First-principles data

SnAlTi6 in P4/mmm was studied in r2SCAN meta-GGA, where its average volume per atom equals 17.2 Å3/atom. In2Ga2P3Bi in R3m was studied in DFT (PBEsol) (remark: without LO-TO splitting), where its maximum zone-center phonon frequency (no LO-TO splitting) equals 348 cm^-1. Within HSE06 hybrid DFT, CdMgB4C4 in P2/m (remark: doubtful: it includes the strain energy of another functional's geometry) is found to have a ΔHf of 0.04 eV atom⁻¹. When Ni3Al (Pm-3m) is measured, the saturation moment per atom is 0.0575 μB (L12). L12 trinickel aluminide was studied in WC, where its magnetic moment per atom equals 0.10 μB per atom. Al3Cd2Sr in P6/mmm was studied in DFT (PBEsol), where its ΔHf equals -0.13 eV atom⁻¹. Within DFT (PBEsol), Zn3SeTe2 in P-4m2 (remark: without LO-TO splitting) is found to have a maximum zone-center phonon frequency (no LO-TO splitting) of 217 cm^-1. Ni2Ir3Co3Si4 in I-42m was studied in HSEsol, where its bulk elastic modulus equals 235 GPa. Ga4AlN2As3 in R3m (on the lattice of Ga4AlN2P3) was studied in HSE06 hybrid DFT, where its near-Fermi-level density of states (DOS, window half-width ≈ 0.2 eV) equals 0.063 states/eV per atom. SrBi2Ga2O7 in R32 was studied in r2SCAN meta-GGA, where its theoretical density equals 6.048 g/cm3, its ⟨dNN⟩ equals 1.938 Å, its cell length a equals 5.493 Å, its c equals 23.87 Å and its average of the 4 shortest interatomic distances from the Ga site equals 1.839 Å. TaHfSi2CGe3 in Cm was studied in MACE-MPA-0 (machine-learned potential) (remark: without LO-TO splitting), where its maximum zone-center phonon frequency (no LO-TO splitting) equals 626 cm^-1. HgAuAgSiSeTe3 in P1 was studied in r2SCAN meta-GGA, where its average volume per atom equals 29.6 Å3/atom. Ba2SbZnN in P4/mmm was studied in DFT (PBEsol) (remark: without LO-TO splitting), where its maximum zone-center phonon frequency (no LO-TO splitting) equals 318 cm^-1.